Calculated properties

amorphous In-Ga-Zn oxide (In:Ga:Zn = 2:1:2), O atom (bonded to 3 In and 1 Ga; 3.29 Å from the defect) at an O vacancy (charge 0; the missing O was bonded to 2 In and 1 Ga; nearest metals In at 1.5 Å, In at 2.0 Å, Ga at 2.1 Å, Ga at 3.2 Å and Zn at 3.4 Å) / r2SCAN (remark: such values missed their lab check; a learned potential made the glass) / quadrupole coupling C_Q of ¹⁷O: 3.22 MHz / field-gradient asymmetry η: 0.50